{"compound": "Ag2SnSbS4", "space_group": "P2/m", "method": "r2SCAN", "average S-site bond length (6 nearest neighbors) [Å]": 2.750}